First-principles data

Formula; Space group; System; Functional; Remark; γ_surf [J/m²]
monoclinic PtSeTe(001); P21/m, No. 11; slab thickness = 13.6 Å; DFT-HSE06; doubtful: it includes the strain energy of another functional's geometry; 0.72
orthorhombic InAlAsSb(100); Pmn21, No. 31; slab thickness = 19.5 Å; HSE12; doubtful: it includes the strain energy of another functional's geometry; 0.53
scheelite ZrGeO4(101); -; slab thickness = 8.8 Å; DFT-r2SCAN; -; 1.72
YPtPdIn; F-43m; (110) surface, 4.7 Å film; HSEsol; doubtful: it includes the strain energy of another functional's geometry; 1.11
cubic NiSbTe(001); P213, No. 198; slab thickness = 12.5 Å; DFT-PBEsol; -; 0.60
Sn3SeTe2; P-3m1; (11-20) surface, 4.4 Å film; WC; doubtful: it includes the strain energy of another functional's geometry; 0.32
rhombohedral Ru2Ni2Cu3(11-20); R3m, No. 160; slab thickness = 5.1 Å; DFT-HSE06; doubtful: it includes the strain energy of another functional's geometry; 2.16
monoclinic Cu5Ge(100); C2/m, No. 12; slab thickness = 3.8 Å; DFT-PBEsol; -; 1.77
monoclinic PtNiCu2Al6(010); Cm, No. 8; slab thickness = 6.2 Å; DFT-PBEsol; -; 1.50
orthorhombic MnFe2Ni3(110); Amm2, No. 38; slab thickness = 6.1 Å; DFT-r2SCAN; -; 2.30
cubic CeSb(001); Fm-3m, No. 225; slab thickness = 6.3 Å; DFT-r2SCAN; -; 0.66
monoclinic AuHgS(001); C2/m, No. 12; slab thickness = 6.5 Å; DFT (LDA); doubtful: it includes the strain energy of another functional's geometry; 0.68
PdAu3; P63/mmc; (10-10) surface, 9.8 Å film; DFT-PBEsol; -; 1.16
tetragonal BaPbCl4(101); P4/mmm, No. 123; slab thickness = 4.1 Å; DFT-HSE06; -; 0.18
Ag2ZrCl6; R-3; (0001) surface, 5.8 Å film; DFT-r2SCAN; -; 0.04
monoclinic Mg3La2Co2(100); C2/m, No. 12; slab thickness = 5.0 Å; BEEF-vdW; doubtful: it includes the strain energy of another functional's geometry; 0.73
orthorhombic Pb3Sn2Se5(010); Immm, No. 71; slab thickness = 9.1 Å; PET-MAD-S 1.6 (machine-learned potential); -; 0.30
rhombohedral SrCa2Mg2Ga2(11-20); R-3m, No. 166; slab thickness = 7.3 Å; DFT-PBEsol; -; 0.76
YBiO4; C2/c; (010) surface, 16.6 Å film; vdW-DF3-opt2; doubtful: it includes the strain energy of another functional's geometry; 1.45
LaFeSi2; Cmcm; (001) surface, 4.0 Å film; MACE-MPA-0 (machine-learned potential); -; 1.34
tetragonal CaPtAl(100); P4/nmm, No. 129; slab thickness = 6.3 Å; MS0; doubtful: it includes the strain energy of another functional's geometry; 1.15
orthorhombic CsKC2(010); Pnma, No. 62; slab thickness = 8.8 Å; DFT-r2SCAN; -; 0.31
rhombohedral MoPd2(11-20); R-3m, No. 166; slab thickness = 11.0 Å; OFR2; doubtful: it includes the strain energy of another functional's geometry; 1.99
trigonal KCdBiCl6(11-20); P312, No. 149; slab thickness = 3.5 Å; DFT-PBEsol; -; 0.20
tetragonal Zn7Al(100); I4/mmm, No. 139; slab thickness = 5.8 Å; PET-MAD-S 1.6 (machine-learned potential); -; 1.08
monoclinic V10Mo(100); C2/m, No. 12; slab thickness = 5.3 Å; DFT-PBEsol; -; 3.09
monoclinic AuAgCuIn3(110); C2/m, No. 12; slab thickness = 4.7 Å; MACE-MPA-0 (machine-learned potential); -; 0.45
CsCdInP2; C2/m; (100) surface, 6.8 Å film; DFT-PBEsol; -; 0.27
trigonal Mg2Ag3In(11-20); P-3m1, No. 164; slab thickness = 9.4 Å; DFT-PBEsol; -; 0.88
monoclinic Pb4AsI5(100); C2/m, No. 12; slab thickness = 9.6 Å; DFT-HSE06; -; 0.04
tetragonal Ag4TeSe5(110); I4/m, No. 87; slab thickness = 18.5 Å; DFT-HSE06; doubtful: it includes the strain energy of another functional's geometry; 0.27
trigonal Mo2C(10-10); P-31m, No. 162; slab thickness = 9.0 Å; PET-OMAD-S (machine-learned potential); -; 3.34